Relaxed structures from a DFT study of interstitial Zn in Ga3AlP4 (P-43m)

They can include metastable forms and reference structures, such as a clean host or a free molecule. Learned potentials proposed many of the starting structures, and made any amorphous part.

A periodic cell (Al6Ga18P24Zn, charge +1, net moment 1 μB), relaxed in HSE06:
49
Lattice="-5.4595 -5.4595 5.4595 -5.4595 5.4595 5.4595 -5.4595 0 -10.9189" pbc="T T T"
Ga -8.192 0.025 -8.181
P -6.807 1.359 -6.817
Ga -8.185 -2.6 -5.439
Al -10.924 0.029 -5.444
Al -5.447 0.03 -5.426
Ga -8.184 2.665 -5.436
P -12.282 -1.341 -4.09
P -6.804 -1.318 -4.05
P -9.56 1.358 -4.056
P -9.579 -4.032 -4.046
Ga -10.868 2.823 -2.76
Ga -5.444 -2.696 -2.7
Ga -10.962 -2.635 -2.652
Ga -8.178 0.025 -2.691
Ga -2.718 0.013 -2.707
Ga -5.402 2.681 -2.646
P -12.25 1.425 -1.37
P -6.798 -4.045 -1.322
P -9.528 -1.344 -1.328
P -4.088 -1.336 -1.346
P -6.829 1.379 -1.321
P -9.548 4.12 -1.321
Ga -8.174 -2.706 0.045
Zn -13.642 0.024 0.034
Al -10.848 0.034 0.031
Al -5.454 0.013 0.022
Al -0.06 0.033 0.014
Ga -8.179 2.748 0.034
P -9.531 -4.081 1.388
P -12.245 -1.371 1.417
P -6.821 -1.334 1.391
P -1.382 -1.342 1.375
P -9.541 1.406 1.41
P -4.083 1.378 1.368
P -6.819 4.113 1.383
Ga -5.468 -2.696 2.746
Ga -5.505 2.682 2.696
Ga -13.633 0.037 2.839
Ga -8.191 0.014 2.754
P -6.83 -4.054 4.098
P -9.548 -1.345 4.124
P -4.11 -1.316 4.096
P -6.839 1.379 4.121
P -4.12 4.09 4.089
Ga -8.192 -2.713 5.474
Al -10.915 0.014 5.483
Ga -8.197 2.754 5.463
P -9.575 1.415 6.829
Ga -8.197 0.038 8.127

A periodic cell (Al6Ga18P24Zn), relaxed in HSE06 with forces of up to 0.11 eV/Å left:
49
Lattice="-5.4595 -5.4595 5.4595 -5.4595 5.4595 5.4595 -5.4595 0 -10.9189" pbc="T T T"
P -6.799 1.285 -6.854
P -9.511 4.034 -6.853
Ga -8.162 -2.835 -5.551
Al -5.391 -0.067 -5.528
Ga -8.151 2.659 -5.495
P -6.648 -1.585 -4.279
P -9.512 1.299 -4.153
P -9.518 -4.161 -4.145
P -12.239 -1.442 -4.126
P -4.066 1.291 -4.119
Zn -7.952 -0.319 -2.957
Ga -11.009 2.764 -2.877
Ga -10.887 -2.825 -2.76
Ga -5.418 2.662 -2.752
Ga -2.703 -0.027 -2.728
Ga -9.337 1.2 -1.593
P -9.505 -1.484 -1.414
P -4.073 -1.415 -1.405
P -12.27 1.274 -1.45
P -6.767 1.3 -1.39
P -9.493 4.033 -1.427
Ga -8.159 -2.825 -0.035
Al -10.91 -0.11 -0.011
Al -5.432 -0.068 -0.021
Ga -8.052 2.756 0.093
P -6.796 -1.441 1.32
P -1.407 -1.33 1.255
P -4.08 1.319 1.324
P -12.263 -1.456 1.352
P -9.481 1.269 1.356
P -6.72 4.127 1.406
Ga -5.42 -2.779 2.679
Ga -8.126 -0.083 2.714
Ga -13.605 -0.048 2.681
Ga -2.738 -0.031 2.703
Ga -10.842 2.621 2.693
Ga -5.412 2.674 2.719
P -6.783 -4.122 4.058
P -9.511 -1.43 4.065
P -4.072 -1.422 4.06
P -12.238 1.293 4.052
P -6.781 1.305 4.07
Ga -8.152 -2.785 5.433
Al -5.433 -0.067 5.434
Al -10.854 -0.038 5.412
Ga -8.171 2.678 5.396
P -9.508 1.317 6.78
Ga -8.169 -0.085 8.123
Al -10.875 -0.034 10.851

A periodic cell (Al6Ga18P24Zn, charge +2), relaxed in DD-RSH-CAM:
49
Lattice="-5.4595 -5.4595 5.4595 -5.4595 5.4595 5.4595 -5.4595 0 -10.9189" pbc="T T T"
P -6.81 1.355 -6.814
Ga -8.186 -2.594 -5.439
Al -10.922 0.029 -5.449
Al -5.451 0.03 -5.423
Ga -8.185 2.652 -5.436
P -9.59 -4.05 -4.052
P -12.271 -1.35 -4.102
P -6.795 -1.326 -4.058
P -9.563 1.355 -4.059
Ga -10.859 2.817 -2.766
Ga -5.442 -2.702 -2.7
Ga -8.162 0.027 -2.7
Ga -2.738 0.017 -2.706
Ga -10.973 -2.64 -2.643
Ga -5.381 2.692 -2.637
P -12.242 1.404 -1.359
P -6.796 -4.052 -1.322
P -9.517 -1.347 -1.343
P -4.098 -1.33 -1.339
P -6.817 1.384 -1.328
P -9.56 4.108 -1.307
Ga -8.168 -2.704 0.042
Zn -13.643 0.027 0.041
Al -10.805 0.031 0.029
Al -5.454 0.018 0.025
Al -0.103 0.032 0.017
Ga -8.168 2.749 0.034
P -9.544 -4.075 1.375
P -12.24 -1.359 1.405
P -6.811 -1.331 1.385
P -1.391 -1.35 1.387
P -9.528 1.403 1.406
P -4.09 1.386 1.375
P -6.823 4.139 1.382
Ga -5.468 -2.702 2.746
Ga -2.747 0.025 2.742
Ga -5.525 2.693 2.688
Ga -8.173 0.016 2.751
Ga -13.639 0.03 2.865
P -6.841 -4.058 4.099
P -9.546 -1.318 4.127
P -4.116 -1.323 4.103
P -6.827 1.385 4.13
P -4.124 4.104 4.102
Ga -8.199 -2.709 5.471
Al -10.915 0.022 5.484
Ga -8.203 2.754 5.462
P -9.574 1.407 6.828
Ga -8.192 0.031 8.105

A periodic cell (Al6Ga18P24Zn, charge +1, net moment 1 μB), relaxed in DD-RSH-CAM:
49
Lattice="-5.4595 -5.4595 5.4595 -5.4595 5.4595 5.4595 -5.4595 0 -10.9189" pbc="T T T"
Ga -8.192 0.024 -8.181
P -6.804 1.356 -6.814
Ga -8.184 -2.592 -5.438
Al -10.923 0.029 -5.443
Al -5.447 0.03 -5.427
Ga -8.185 2.659 -5.437
P -12.278 -1.339 -4.095
P -6.797 -1.313 -4.053
P -9.564 1.356 -4.059
P -9.588 -4.032 -4.046
Ga -10.864 2.829 -2.765
Ga -5.443 -2.697 -2.699
Ga -8.178 0.023 -2.692
Ga -2.718 0.013 -2.708
Ga -10.965 -2.628 -2.648
Ga -5.396 2.676 -2.641
P -12.241 1.426 -1.37
P -6.794 -4.048 -1.318
P -9.53 -1.341 -1.322
P -4.094 -1.329 -1.343
P -6.825 1.374 -1.318
P -9.551 4.122 -1.316
Ga -8.172 -2.707 0.047
Zn -13.643 0.023 0.031
Al -10.84 0.035 0.032
Al -5.456 0.015 0.023
Al -0.07 0.034 0.015
Ga -8.176 2.746 0.034
P -9.535 -4.086 1.384
P -12.235 -1.372 1.418
P -6.817 -1.329 1.388
P -1.381 -1.341 1.37
P -9.542 1.402 1.407
P -4.087 1.373 1.365
P -6.815 4.118 1.378
Ga -5.468 -2.696 2.744
Ga -5.511 2.677 2.69
Ga -13.633 0.036 2.847
Ga -8.191 0.014 2.756
P -6.827 -4.056 4.1
P -9.553 -1.34 4.13
P -4.114 -1.313 4.1
P -6.833 1.374 4.125
P -4.132 4.09 4.089
Ga -8.194 -2.714 5.473
Al -10.915 0.018 5.484
Ga -8.199 2.753 5.458
P -9.577 1.412 6.825
Ga -8.197 0.036 8.12

A periodic cell (Al6Ga18P24Zn), relaxed in DD-RSH-CAM with forces of up to 0.13 eV/Å left:
49
Lattice="-5.4595 -5.4595 5.4595 -5.4595 5.4595 5.4595 -5.4595 0 -10.9189" pbc="T T T"
P -6.797 1.283 -6.85
P -9.513 4.036 -6.849
Ga -8.161 -2.84 -5.556
Al -5.384 -0.066 -5.535
Ga -8.154 2.656 -5.491
P -6.629 -1.595 -4.299
P -9.521 -4.162 -4.147
P -12.235 -1.44 -4.127
P -9.519 1.296 -4.148
P -4.071 1.29 -4.122
Zn -7.942 -0.327 -2.966
Ga -11.014 2.77 -2.881
Ga -10.886 -2.824 -2.757
Ga -2.706 -0.024 -2.726
Ga -5.42 2.658 -2.748
Ga -9.339 1.198 -1.59
P -9.512 -1.474 -1.407
P -4.078 -1.412 -1.403
P -12.259 1.269 -1.45
P -6.771 1.297 -1.383
P -9.492 4.028 -1.428
Ga -8.161 -2.824 -0.036
Al -10.919 -0.116 -0.002
Al -5.433 -0.067 -0.021
Ga -8.049 2.761 0.098
P -1.409 -1.32 1.248
P -6.794 -1.438 1.315
P -9.482 1.263 1.346
P -4.083 1.318 1.32
P -12.267 -1.46 1.357
P -6.714 4.137 1.409
Ga -5.419 -2.777 2.679
Ga -8.125 -0.084 2.713
Ga -13.607 -0.046 2.683
Ga -2.741 -0.028 2.705
Ga -10.838 2.616 2.692
Ga -5.411 2.675 2.72
P -6.779 -4.122 4.06
P -9.515 -1.427 4.067
P -4.075 -1.418 4.065
P -12.235 1.292 4.056
P -6.779 1.302 4.071
Ga -8.152 -2.783 5.433
Al -5.434 -0.065 5.435
Al -10.851 -0.035 5.412
Ga -8.172 2.679 5.394
P -9.508 1.316 6.78
Ga -8.168 -0.086 8.124
Al -10.874 -0.032 10.849

A periodic cell (Al6Ga18P24Zn, charge +1, net moment 1 μB), relaxed in HSE06:
49
Lattice="-5.4595 -5.4595 5.4595 -5.4595 5.4595 5.4595 -5.4595 0 -10.9189" pbc="T T T"
P -6.863 1.361 -6.83
Ga -8.266 -2.825 -5.512
Al -5.49 -0.009 -5.524
Ga -8.217 2.715 -5.46
P -9.595 -4.126 -4.083
P -6.874 -1.418 -4.123
P -9.594 1.365 -4.111
Ga -10.953 -2.755 -2.738
Ga -8.306 -0.016 -2.736
Zn -5.485 -0.023 -2.725
Ga -2.651 -0.015 -2.716
Ga -10.952 2.705 -2.729
P -9.599 -1.393 -1.359
P -12.299 1.331 -1.375
P -9.585 4.079 -1.373
P -4.081 -1.417 -1.33
P -6.872 1.379 -1.332
Ga -8.156 -2.686 -0.044
Al -10.95 -0.018 -0.002
Al -5.467 -0.009 0.072
Ga -8.266 2.776 0.054
P -9.543 -4.082 1.34
P -12.324 -1.36 1.355
P -6.83 -1.383 1.38
P -9.559 1.312 1.357
P -4.093 1.357 1.384
P -6.82 4.062 1.37
Ga -5.464 -2.754 2.738
Ga -10.937 -2.641 2.734
Ga -13.684 -0.017 2.729
Ga -8.192 -0.021 2.738
Ga -2.746 -0.032 2.736
Ga -10.938 2.611 2.732
Ga -5.464 2.702 2.749
P -6.822 -4.096 4.123
P -9.553 -1.36 4.117
P -4.113 -1.391 4.095
P -12.315 1.312 4.111
P -6.824 1.329 4.095
P -4.115 4.075 4.103
Ga -8.2 -2.746 5.47
Al -10.93 -0.02 5.475
Al -5.475 -0.034 5.462
Ga -8.153 2.637 5.517
Al -5.48 5.426 5.47
P -6.84 -1.386 6.824
P -9.576 1.33 6.845
P -6.843 4.067 6.834
Ga -8.206 -0.036 8.193

A periodic cell (Al6Ga18P24Zn, charge +1, net moment 1 μB), relaxed in DD-RSH-CAM with forces of up to 0.10 eV/Å left:
49
Lattice="-5.4595 -5.4595 5.4595 -5.4595 5.4595 5.4595 -5.4595 0 -10.9189" pbc="T T T"
P -6.863 1.357 -6.822
Ga -8.268 -2.827 -5.517
Al -5.488 -0.009 -5.525
Ga -8.226 2.719 -5.465
P -9.595 -4.135 -4.088
P -6.874 -1.415 -4.127
P -9.6 1.365 -4.114
Ga -10.959 -2.763 -2.747
Ga -8.307 -0.011 -2.734
Zn -5.484 -0.019 -2.722
Ga -2.643 -0.023 -2.72
Ga -10.961 2.701 -2.731
P -9.608 -1.395 -1.37
P -12.292 1.318 -1.366
P -9.595 4.079 -1.374
P -4.08 -1.414 -1.318
P -6.867 1.384 -1.322
Ga -8.159 -2.676 -0.044
Al -10.945 -0.029 -0.003
Al -5.471 -0.009 0.08
Ga -8.268 2.785 0.06
P -9.539 -4.079 1.338
P -12.33 -1.356 1.349
P -6.825 -1.383 1.386
P -9.565 1.307 1.353
P -4.099 1.359 1.378
P -6.801 4.061 1.367
Ga -5.457 -2.757 2.739
Ga -10.94 -2.63 2.734
Ga -13.685 -0.018 2.733
Ga -8.197 -0.026 2.741
Ga -2.744 -0.026 2.728
Ga -10.938 2.613 2.734
Ga -5.458 2.7 2.761
P -6.821 -4.096 4.118
P -9.551 -1.368 4.132
P -4.112 -1.38 4.093
P -12.314 1.315 4.116
P -6.821 1.319 4.093
P -4.122 4.088 4.116
Ga -8.189 -2.752 5.478
Al -10.931 -0.02 5.469
Al -5.472 -0.03 5.458
Ga -8.151 2.627 5.515
Al -5.49 5.433 5.471
P -6.836 -1.373 6.822
P -9.582 1.321 6.839
P -6.844 4.068 6.826
Ga -8.21 -0.034 8.197
